Computed values

PBE run on CrZn2Te3 (chromium zinc telluride) [Imm2, no. 44], at 6 gigapascals finished: longest center-to-vertex distance in the Te coordination polyhedron = 2.621 angstrom, (V − V_0)/V_0 = -10.49 %
PBEsol run on ordered CdSe0.5Te0.5 [Cm, no. 8], under biaxial strain of -2% in the (001) plane finished: longest center-to-vertex distance in the Te coordination polyhedron = 2.794 angstrom, out-of-plane strain ε_⊥ for the (001) orientation = 1.702 %
PBE run on Pb3Se2Te [C2/c, no. 15], under biaxial strain of -1.6% in the (100) plane finished: longest center-to-vertex distance in the Te coordination polyhedron = 3.249 angstrom, out-of-plane strain ε_⊥ for the (100) orientation = 1.677 %
PBE+D3(BJ) run on LaYTe6 (lanthanum yttrium telluride) [Amm2, no. 38], under biaxial strain of -0.5% in the (001) plane finished: longest center-to-vertex distance in the Te coordination polyhedron = 3.375 angstrom, out-of-plane strain ε_⊥ for the (001) orientation = 0.285 %